First-principles data

- Rh (fcc)/VSi2 (C40) interface in the (111)/(0001) orientation, listed from the bottom up, matched at 3:1 surface cells, strained by up to 1.4%, close-packed rows parallel: RPBE (remark: the same calculation in r2SCAN missed its lab check; an idealized interface) work of adhesion (between the lower Rh and the upper VSi2) 4.24 J/m²
- P in place of one Si atom in the top plane of the Mo/Si-terminated tetragonal MoSi2(110) surface: r2SCAN+rVV10 on rescaled rev-vdW-DF2 geometries (remark: the same calculation in rev-vdW-DF2 missed its lab check on pure metals) substitution energy (P taken from gaseous PH3 minus 3/2 H2, Si returned to solid Si) -0.23 eV, segregation energy (from the like site 4.5 Å deep, negative if this site is favored) -0.27 eV
- the gas-phase protolysis Al(CH3)2Cl + HCOOH → Al(HCOO)(CH3)2 + HCl: PW6B95-D3(BJ)//ωB97X-D3(BJ) (remark: the same calculation in ωB97M-V missed its lab check on activation energies) activation enthalpy at 298 K (from separated reactants, singlet path) -19.1 kJ/mol
- 4H-silicon carbide, P–vacancy complex (P(Si)–V(C)), 4H polytype, charge 0, spin 1/2, on the quasi-cubic site of C and the quasi-cubic site of Si, about Cs symmetry, nucleus: C with 4 Si at 1.87 to 1.89 Å, 1.89 Å from the atom with the most spin, mean of 2 alike: r2SCAN on HSE06 geometries (remark: in a test radical the isotropic part was over 25% off the all-electron value) isotropic ¹³C hyperfine coupling a 23.4 MHz, axial ¹³C hyperfine coupling b (A∥ = a + 2b) 3.60 MHz
- wurtzite gallium nitride, substitutional Li impurity at the Ga site (Li(Ga)), net spin 1 μB at charge -1 and 0 μB at charge -2: r²SCAN (remark: such energies were too low in their lab check) vertical emission energy if radiative (electron capture at charge -1) 1.09 eV, vertical photoionization energy (hole release from charge -1) 1.27 eV
- InGaZnO4 (P2/m), Li on Zn's site next to Si on Ga's site, Ga and Zn ordered in rows, charge +1, spin 1/2, about C1 symmetry, nucleus: Ga with 5 O at 1.87 to 2.08 Å, 1.92 Å from the atom with the most spin: r2SCAN on HSE06 geometries quadrupole coupling eQVzz/h of ⁶⁹Ga 11.0 MHz, net spin on the atom (in its Voronoi cell) -0.011 electrons
- Mo (Im-3m), P migration by the interstitial mechanism, under 1 bar of P2, as if the solution stayed dilute and no compound formed: r2SCAN+rVV10 + harmonic transition-state theory on rescaled r2SCAN geometries and vibrations (remark: not checked against measurements; the barrier differs much at the rougher settings that chose the path) log10 of the permeability in atoms/(m s) (100 °C) -26.7, log10 of the permeability in atoms/(m s) (400 °C) -7.3, log10 of the permeability in atoms/(m s) (800 °C) 1.8
- La-doped m-ZrO2 (P21/c, 12.5% cation substitution, 3.12% of O sites vacant for charge compensation, dopants filling successive cation planes normal to the polar-phase c axis), stress-free, Zr28La4O62 cell: r2SCAN+rVV10 density 5.885 g/cm³, effective polar phonon frequency 313 cm-1